{"formula": "adsorbate-free Si(001)-(2x1)", "case": "band of the bend of SiH bonded to two Cl and Si (the lower in wavenumber of 2 such; one mode per cell) at the reacting site after the step SiH2Cl2(g) → SiHCl2* + H* (at the two atoms of one dimer (bare Si and bare Si)), 2.4 nm² per periodic cell", "xc": "PBEsol", "remark": "not checked against measurements; the product may have lower forms; rough, from few k-points", "in-plane IR intensity per cell (x + y) [km/mol]": 87}
{"formula": "non-crystalline In-Ga oxide of metal composition In:Ga = 2:1", "case": "In atom (bonded to 4 O at 2.04 to 2.16 Å), quenched sample no. 2, free of defects", "xc": "LAK on r2SCAN geometries", "remark": "such values missed their lab check, which had only other elements; a learned potential made the glass", "¹¹⁵In quadrupolar coupling constant C_Q [MHz]": 265}
{"formula": "the gas-phase dissociative electron attachment e⁻ + Hdmae → dmae + H⁻", "case": "parent molecule: 2-dimethylaminoethanol, dmae: 2-dimethylaminoethoxyl radical", "xc": "ωB97M-V//ωB97X-D3(BJ)", "remark": "not checked against measurements", "thermochemical onset at 0 K [eV]": 3.64}
{"formula": "gaseous Ta(SH)", "case": "name: (sulfanyl)tantalum", "xc": "r2SCAN-D4//ωB97X-D3(BJ)", "remark": "a ground state's spin is unsure", "ΔE_elec (quintet − triplet) [eV]": 0.00}
{"formula": "amorphous In-Ga-Zn oxide (In:Ga:Zn = 4:2:3)", "case": "O atom (bonded to 1 In and 3 Zn; 3.00 Å from the defect) at interstitial H (charge -1; as H on metal; nearest metals In at 1.8 Å, Zn at 1.8 Å, Ga at 2.8 Å, In at 2.9 Å and Zn at 3.0 Å)", "xc": "r2SCAN", "remark": "not checked against measurements; a learned potential made the glass; usually not the lowest form at this charge; without the cell's charged background, about 0.2 eV higher per unit of positive charge; with the core hole its sign may differ", "O 1s binding energy shift in the initial-state approximation, relative to the O mean in the pristine film [eV]": 0.05, "initial-state O 1s core-level binding energy shift relative to the same atom in the defect-free structure [eV]": -0.14}
{"formula": "3C-SiC:B (F-43m, [B] = 3.0×10²¹ cm⁻³, 6.25% of Si sites)", "case": "periodic charge-neutral doping, pristine r2SCAN lattice constants, SOC not included", "xc": "TASK on r2SCAN geometries", "remark": "not checked against measurements", "hole Fermi energy (E_v − E_F) with the acceptors replaced by host atoms and their holes compensated by jellium [eV]": 0.273}
{"formula": "fourth transition state in the aqueous cleavage of the Si-N bond of Si(OH)3-NH2 (a cluster model of silicon nitride) by F⁻", "case": "1 further explicit water, etchant at 1 mol/L, associative path; at this point: Si-N breaks", "xc": "ωB97M-V/SMD//B3LYP-D4", "WBI(Si–N_leaving)": 0.22, "intrinsic atomic orbital partial charge on the central silicon atom [e]": 1.87, "leaving-nitrogen IAO charge [e]": -0.81}
{"formula": "unsupported 3-cation-layer HfO2 (011) slab cleaved from the centrosymmetric orthorhombic Pbcn phase", "case": "4.9 x 5.7 x 5.2 Å reference cell for hkl, uncovered surfaces", "xc": "r2SCAN+rVV10", "remark": "not checked against measurements; the film left that phase as it relaxed, and what it became depends on the search", "cation layer 1 effective coordination number (layers numbered from the surface, mean of top and bottom)": 4.6, "cation layer 2 effective coordination number (layers numbered from the surface, mean of top and bottom)": 5.4}
{"formula": "amorphous InGaZnO4 of low density (5.24 g/cm³)", "case": "O atom (bonded to 4 In; 3.52 Å from the defect) at an O vacancy holding two H (charge 0; as two H on metals; the missing O was bonded to 2 In and 2 Zn; nearest metals In at 1.9 Å, In at 2.2 Å, Zn at 2.3 Å, Zn at 2.3 Å and Ga at 3.4 Å)", "xc": "r2SCAN", "remark": "such values missed their lab check; a learned potential made the glass", "oxygen-17 quadrupolar coupling C_Q [MHz]": -2.22, "asymmetry parameter of the nuclear quadrupole interaction": 0.71}
{"formula": "O2 on clean β-Si3N4(0001)", "case": "molecularly adsorbed at 0.67 per nm²", "xc": "r2SCAN+rVV10", "remark": "the surface is metastable, as it has a lower form; at best metastable, as a reacted form is lower in r2SCAN+rVV10", "adsorption-induced deformation energy of the surface [eV]": 1.35, "E_def(adsorbate) [eV]": 1.75, "interaction term of the adsorption energy, with adsorbate and surface in their deformed geometries [eV]": -4.36, "E_c^nl contribution to E_ads [eV]": -0.15, "ΔZPE_ads [eV]": 0.07, "maximum harmonic frequency of the adsorbate [cm-1]": 1010}
{"formula": "H-covered Si(001)-2×1, with one Ge atom in the nearest like top site that isn't bonded to the site", "case": "reaction H* + H* → H2(g) (recombinative desorption) at neighbouring atoms of two dimers in one row (Si-H and Si-H), in-plane supercell area 2.36 nm²", "xc": "r2SCAN+rVV10", "remark": "not checked against measurements", "energy of reaction to the separated products [eV]": 2.31, "ΔE_rxn (adsorbed products, before desorption) [eV]": 2.27, "E_des of the gaseous product [eV]": 0.04}
{"formula": "HfF4(100) with a single HfF4 unit added", "case": "reaction Hf* + 4 F* + SiI4(g) → HfF3I(g) + SiFI3(g) at the added Hf atom (originally bonded to 6 F), 1.52 nm² slab cell", "xc": "r2SCAN+rVV10", "remark": "this method missed its lab check on which materials etch", "total reaction energy per atom removed [eV]": 1.86}
{"formula": "amorphous indium gallium zinc oxide with an atomic ratio of In:Ga:Zn = 2:3:1", "case": "O atom (bonded to 1 In, 1 Ga and 1 Zn; 2.59 Å from the defect) at interstitial H (charge -1; as H on metal; nearest metals Ga at 1.8 Å, In at 2.0 Å, Ga at 2.8 Å, Ga at 3.0 Å and Ga at 3.2 Å)", "xc": "LAK on r2SCAN geometries", "remark": "such values missed their lab check; a learned potential made the glass; usually not the lowest form at this charge", "oxygen-17 quadrupolar coupling C_Q [MHz]": 4.39}
{"formula": "SiClCH3 adsorbed on Ni/Si-terminated NiSi(111)", "xc": "r2SCAN+rVV10//rev-vdW-DF2", "remark": "the same calculation in rev-vdW-DF2 missed its lab check", "formation energy referenced to gas-phase CH4, SiH4, HCl and H2 [eV]": -1.68}
{"formula": "O-site C with added F close to the a-Al2O3/a-InGaZnO4 interface", "case": "1.2 angstroms inside the InGaZnO4 (amorphous) from interface 1", "xc": "r2SCAN", "remark": "one site in one model; one charge is only metastable; a nearby site is lower; a lower state of another sort isn't counted; includes a wider rearrangement of the stack; the same calculation in HSE06 missed its lab check", "thermodynamic transition level ε(+3/+2) relative to the valence band maximum of amorphous InGaZnO4 [eV]": 3.12}
{"formula": "gaseous trifluoroiodomethane (CF3I)", "case": "F atom (bonded to C; one of 3 alike), in the isolated-molecule limit", "xc": "PBEsol ΔSCF on r2SCAN+rVV10 geometries", "F 1s core-electron binding energy (CEBE) relative to vacuum after calibration to a single measured line [eV]": 694.54, "F 1s binding energy shift relative to F bonded to H in gas-phase HF [eV]": 0.23}
{"formula": "3R-molybdenum disulfide", "sg": "R3m, No. 160", "case": "rhenium substituting for molybdenum", "xc": "DD-RSH-CAM", "remark": "this charge state isn't settled", "d_NN(Re–S) at q = -1 [Å]": 2.33, "displacement of Re from the lattice site in charge state -1 [Å]": 0.23}
{"formula": "isolated neutral Zr–Pd atom pair", "case": "lowest potential curve found, separated-atom asymptote set to zero", "xc": "scalar-relativistic PBE0", "remark": "not checked against measurements", "interaction energy at a separation of 0.3 Å [eV]": 10872.7, "interaction energy at a separation of 0.35 Å [eV]": 7433.2, "interaction energy at a separation of 0.4 Å [eV]": 5218.0, "interaction energy at a separation of 0.45 Å [eV]": 3669.7, "interaction energy at a separation of 0.5 Å [eV]": 2663.1, "interaction energy at a separation of 0.6 Å [eV]": 1513.9}
{"formula": "thermally driven ALD of NiSi2 on (111)-oriented, Si-terminated NiSi2 with the pulse sequence Ni(MeNC(Me)NMe)2 → SiH3CH3", "case": "doses: 10 Pa for 2 s then 100 Pa for 10 s, with 5 s purges, Me-amd: N,N'-dimethylacetamidinate", "xc": "a mean-field microkinetic model on rev-vdW-DF2 (worse than guessing on published processes)", "remark": "this model missed its lab check; growth from the precursor alone may be false; the precursor already loosens a ligand as it lands; the model has no sink for the precursor's carbon, so any that stays limits growth; saturation is unsure, as dense layers rebuild the surface; no growth of NiSi2, with solid C favoured; that may be false, as this functional puts deposition too far uphill; not yet steady", "net Ni gain per ALD cycle at a substrate temperature of 200 °C [atoms/nm²]": 0.12, "net Si gain per ALD cycle at a substrate temperature of 200 °C [atoms/nm²]": 0.059}
{"formula": "gas-phase dissociation Ru(NMe2)2⁺ → Ru(NMe2)⁺ + NMe2", "xc": "ωB97M-V//ωB97X-D3(BJ)", "remark": "not checked against measurements; a ground state's spin is unsure", "dissociation energy at 0 K [eV]": 3.13}
{"formula": "Mg substituting for Al at the Σ5 (310)[001] symmetric tilt grain boundary in CsCl-type RuAl", "case": "one solute atom per 0.84 nm²", "xc": "PBEsol", "remark": "not checked against measurements", "Rice-Wang strengthening energy per solute atom (positive = strengthening, negative = embrittling), solute left at its as-cleaved site [eV]": -0.25}
{"formula": "m-phase Hf0.5Zr0.5O2 (P21/c) with a silicon content of 6.25% of all cations", "case": "in-plane lattice fixed to the polar phase's (001) plane at -1% biaxial strain, most stable orientation of this phase, one Hf15Zr15Si2O64 special quasirandom structure", "xc": "r2SCAN+rVV10", "remark": "not checked against measurements; the monoclinic phase is strongly distorted", "tr(ε^S)/3 (static, relative)": 18.6, "static κ normal to the film at fixed strain, long axis out-of-plane, 2-fold axis in-plane": 16.7, "tr(ε_∞)/3": 4.63, "smallest principal component of the clamped static dielectric tensor": 16.1, "second-largest principal static permittivity at constant strain": 17.7, "ε_max^S (static, largest principal value)": 22.1}
{"formula": "fully strained (unrelaxed in-plane) epitaxial Co layer on Fe(100)", "case": "2-ML overlayer", "xc": "r2SCAN+rVV10", "work function [eV]": 4.15, "min. distance, first deposited layer to substrate iron atoms [Å]": 2.49, "first-layer Bader charge per atom [e]": -0.14, "abs(μ_spin) per atom (Hirshfeld, top layer) [Bohr magnetons]": 2.01, "surface-layer d-band centre with respect to the Fermi level [eV]": -1.72}
{"formula": "surface reaction TaNBr3(a) → TaNBr2(a) + Br(a) on the N termination of ε-TaN(10-11)", "xc": "harmonic transition-state theory on r2SCAN+rVV10//rev-vdW-DF2", "remark": "the same calculation in rev-vdW-DF2 missed its lab check on barriers; no saddle was found on the path", "lg(k_fwd/s⁻¹) at 200 °C": 13.0, "lg(k_fwd/s⁻¹) at 300 °C": 13.1, "lg(k_fwd/s⁻¹) at 400 °C": 13.1, "log₁₀(k_−1/s⁻¹), reverse step, per site with θ = 1 for each reacting adsorbate, T = 300 °C": 6.3}
{"formula": "SiCl adsorbed on Ru(0001)", "xc": "rev-vdW-DF2", "net QTAIM charge on the adsorbate [e]": 0.38, "adsorption-induced work function change at a coverage of one adsorbate per 1.02 nm² [eV]": 0.10, "maximum harmonic vibrational wavenumber of the adsorbate [cm-1]": 587}
{"formula": "bare TiN(100)", "case": "reaction WCl5 → WCl4* + Cl* at a full inhibitor layer of butanethiol (bound by BuSH → C4H9S* + ½ H2; 5.6 per nm²), 1.78 nm² cell, gas at 10 Pa", "xc": "transition-state theory on r2SCAN+rVV10", "remark": "not checked against measurements; from a constrained structure, not a true saddle; other bonds change too; the inhibitors move aside, over an unknown barrier; the product can fall back, so it assumes a further step that takes 1 s; the reference layer relaxed to a lower form; the top may be a constrained point on the way into the layer; with estimated vibrations", "log10 of the net rate per site in s⁻¹ at 250 °C, ignoring competing reactions": -23.2, "log10 of the net rate per site in s⁻¹ at 400 °C, ignoring competing reactions": -21.4, "log10 of the net rate per site in s⁻¹ at 550 °C, ignoring competing reactions": -20.2}
{"formula": "the fcc Rh(111) / CsCl-type RuAl(110) junction", "case": "listed from the bottom up, matched at 10:5 surface cells, strained by up to 2.5%, close-packed rows parallel", "xc": "PBEsol + Landauer transport", "remark": "the same calculation in r2SCAN missed its lab check on sharp joins of pure metals; an idealized interface", "ASR (area-specific resistance) [fΩ m²]": 0.934, "R̄ (incident from bottom Rh) [%]": 70.2, "mean reflection probability, electrons incident from upper RuAl [%]": 51.9, "Landauer conductance per unit area [×10¹⁵ S/m²]": 0.6542}
{"formula": "Mo(NH)Cl3* dissociation to MoCl3* + NH* on β-Mo2N(001) (Mo/N termination)", "xc": "harmonic transition-state theory on RPBE//rev-vdW-DF2", "remark": "the program warned about an electronic state; a much lower path may exist", "lg(k_fwd/s⁻¹) at 200 °C": -2.2, "lg(k_fwd/s⁻¹) at 300 °C": 0.4, "lg(k_fwd/s⁻¹) at 400 °C": 2.2}
{"formula": "copper dialuminide", "sg": "I4/mcm, No. 140", "xc": "RPBE on rescaled r2SCAN geometries", "remark": "not checked against measurements", "bulk ballistic conductance per unit area along [1-1-1] at 300 K [×10¹⁵ S/m²]": 0.971}
{"formula": "am-SiO2 with a surface OH concentration of 4.1 per nm²", "case": "N atom (in C7H11NZr; bonded to 2 C and Zr; accepting an H bond from O) of the adsorbed product of the step O-H* + O-Zr(C5H5)(NMe2)2* → (O)2Zr(C5H5)(NMe2)* + HNMe2 (earlier: ZrCp(NMe2)3 binds at O-H and loses NMe2 as HNMe2), 0.69 nm⁻² coverage", "xc": "r2SCAN ΔSCF on r2SCAN+rVV10 geometries", "remark": "not checked against measurements; one small patch, and a learned potential made the glass; the surface is metastable, as it has a lower form; the product may have lower forms", "ΔBE(N 1s) relative to N bound to 2 C and Zr in CpZr(NMe2)3 vapor [eV]": 0.92, "initial-state part of the N 1s shift (relative to N bonded to 2 C and Zr in gaseous ZrCp(NMe2)3) [eV]": 1.40, "final-state (screening) part of the N 1s shift (relative to N bonded to 2 C and Zr in gaseous ZrCp(NMe2)3) [eV]": -0.48}
{"formula": "polar orthorhombic (Pca21) ZrO2 with Al on 6.25% of the cation sites and compensating vacancies on 1.56% of the O sites", "case": "biaxially strained (0%) (001) film, one Zr30Al2O63 special quasi-random supercell, monodomain state, direction 1 the long axis and direction 3 the polar axis, with P measured from fluorite", "xc": "PBEsol", "remark": "not checked against measurements", "stiffness tensor element c44 [GPa]": 60, "stiffness tensor element c55 [GPa]": 45, "stiffness tensor element c66 [GPa]": 87}
{"formula": "interstitial H in amorphous In-Zn oxide (In:Zn = 1:2)", "case": "charge -1, with H bonded to Zn at 1.60 Å, In at 1.82 Å, and 2.37 Å from the nearest O", "xc": "r2SCAN", "remark": "a learned potential made the glass; this method's wavenumbers just missed their lab check", "wavenumber of the stiffest harmonic H mode [cm-1]": 2038, "net Bader charge of H [e]": -0.44}